{"formula": "Ru(CH3NC(CH3)NCH2)(Me-amd)(CO)2 adsorbed on Al-terminated RuAl(100)", "case": "Me-amd: N,N'-dimethylacetamidinate", "xc": "RPBE//rev-vdW-DF2", "remark": "the same calculation in rev-vdW-DF2 missed its lab check; some starts fell apart, so it may be short-lived", "formation energy relative to Ru(s), CH₄(g), NH₃(g), H₂O(g) and H₂(g) [eV]": 13.79}